Simulation summary

LDA run on a bilayer of HfSSe (Se-Hf-S from the bottom) on HfSSe (S-Hf-Se from the bottom) in AbC BcA stacking, sites lettered from the bottom, anions in capitals (remark: not checked against measurements) finished: valence band edge E_v relative to the vacuum above the top surface = -5.731 eV, conduction band minimum relative to the top vacuum level = -5.360 eV
rev-vdW-DF2 with spin-orbit coupling run on bilayer of MoSiGeN4 (N-Ge-N-Mo-N-Si-N from the bottom) on MoSiGeN4 (N-Si-N-Mo-N-Ge-N from the bottom) in AbBcBbA BcCaCcB stacking, stacking notation starts at the bottom, capitals mark anions (remark: not checked against measurements) finished: zone-center VBM energy with the top-side vacuum level set to zero = -5.251 eV, fraction of the VBM state localized on layer 1 from the bottom = 67 %, fraction of the VBM state localized on layer 2 from the bottom = 33 %, CB edge position (K point) vs. top vacuum level = -4.065 eV, CBM weight on layer 1 from the bottom = 0.00 %, CBM weight on layer 2 from the bottom = 100 %